First-principles data

According to MACE-MPA-0 (machine-learned potential), Ru4NiPdAl4 (Amm2, #38) (-1.5% uniaxial strain along [001], other dimensions held) has a lowest optical-branch frequency at the BZ center (negative for an imaginary mode) of 42.28 cm⁻¹.

At the GGA-PBEsol level, Mg2CdZnO4 (R-3m, #166) (at 5 GPa) shows a lowest optical-branch frequency at the BZ center (negative for an imaginary mode) of 94.28 cm⁻¹, an isotropic average of the lattice thermal conductivity tensor at room temperature of 9.016 W/(m·K), an in-plane (⊥ c) lattice thermal conductivity at room temperature of 10.45 W/(m·K), a phonon thermal conductivity along the c-axis at room temperature of 6.152 W/(m·K) and a κl,avg (300 K, no isotope scattering) of 9.281 W/(m·K).

According to GGA-PBEsol, YbRu2P2 (I4/mmm, #139) has a lowest optical-branch frequency at the BZ center (negative for an imaginary mode) of 105.8 cm⁻¹.

According to GGA-PBEsol, Au2AgZn (P4/mmm, #123) (at 9 GPa) has a lowest optical-branch frequency at the BZ center (negative for an imaginary mode) of 76.52 cm⁻¹.

At the DFT-LDA level, wurtzite ZnO (P63mc) shows a lowest optical-branch frequency at the BZ center (negative for an imaginary mode) of 87.49 cm⁻¹.

According to GGA-PBEsol, Sr2HfSe4 (I4/mmm, #139) (on the lattice of Ba2HfSe4) has a lowest optical-branch frequency at the BZ center (negative for an imaginary mode) of -47.76 cm⁻¹.

At the GGA-PBEsol level, Cu2ZnSiS2Se2 (Fmm2) shows a lowest optical-branch frequency at the BZ center (negative for an imaginary mode) of 68.77 cm⁻¹.

According to MACE-MPA-0 (machine-learned potential), HfIrRhIn (I-4m2, #119) has a lowest optical-branch frequency at the BZ center (negative for an imaginary mode) of 100.4 cm⁻¹.